DFT results

HSE06 gives the (10-10) surface of Gd3ZnAlS7 (space group P63) (ending in half a plane of Zn over S, from the bulk band edges) a conduction band minimum below the vacuum level of 3.18 eV.

r²SCAN predicts that the (110) surface of KTi2H2F11 (space group P-1) (ending in F (out of 3 F) over H, F, 2 F (out of 3 F) and K, from the bulk band edges) has a conduction band minimum below the vacuum level of 4.83 eV.